Compound & Symmetry & Theory & Assured HSE06 hole DOS effective mass [m_0] \\
\hline
In3ClF2 & P21/m & HSE & 0.48 \\